Calculated properties

r2SCAN+rVV10 gives Au(100) grown on Lu₂Si₂O₇(110) (remark: this method failed a lab check: work of separation) a W_sep of 0.745 J/m^2.
r2SCAN+rVV10 predicts that P63/mmc Mg(10-10) on Fm-3m NaH(100) (remark: this method failed a lab check: work of separation) has a W_sep of 0.325 J/m^2.
r2SCAN+rVV10 gives Sc₅Ge₃(0001) grown on CaZn₂P₂(0001) (remark: this method failed a lab check: work of separation) a W_sep of 1.87 J/m^2.
r2SCAN+rVV10 gives Co₂Si(101) grown on GeSb₂Te₄(0001) (remark: this method failed a lab check: work of separation) a W_sep of 1.81 J/m^2.
r2SCAN+rVV10 gives hexagonal MoTe₂(0001) grown on RuTe₂(110), coincidence cell 2 a W_sep of 0.271 J/m^2, a shortest interfacial contact distance of 3.01 Å and an interfacial dipole energy of -0.364 eV.
r2SCAN+rVV10 gives Pd(111) on a rock salt-type MgO(110) substrate (remark: this method failed a lab check: a work of adhesion's change between two substrates) a W_sep of 2.08 J/m^2, an adhesion energy Wad (capped at twice the metal's surface energy) of 2.08 J/m^2 and an angle of contact of 84.3 degrees. Experiment gives Pd on MgO a work of adhesion of 1.34 J/m² ((100) face, solid metal particles, ultrahigh vacuum, GISAXS particle shape).
r2SCAN+rVV10 predicts that TaIr₃(100) grown on Au(100) has a W_sep of 4.15 J/m^2, a shortest interfacial contact distance of 2.70 Å and a contact potential difference Φ(TaIr₃) − Φ(Au) of 0.00170 eV.
r2SCAN+rVV10 gives P-43m Cu3TaSe4(110) on P63/mmc LiO(10-12), fit 3 a W_sep of 0.714 J/m^2, a shortest interfacial contact distance of 1.89 Å and an interfacial dipole energy of 1.53 eV.
r2SCAN+rVV10 predicts that AlO₂H(100) grown on BaS(100) has a W_sep of 0.624 J/m^2, a shortest interfacial contact distance of 2.34 Å and an interfacial dipole energy of 0.243 eV.
r2SCAN+rVV10 predicts that Au(111) grown on NiPS₃(001) (remark: this method failed a lab check: work of separation) has a W_sep of 0.511 J/m^2.
r2SCAN+rVV10 gives ZrC(100) grown on Cs₂ZrCl₆(100) (remark: this method failed a lab check: work of separation) a W_sep of 0.239 J/m^2.
r2SCAN+rVV10 gives TiSi(001) grown on CdTe(110) (remark: this method failed a lab check: work of separation) a W_sep of 1.15 J/m^2.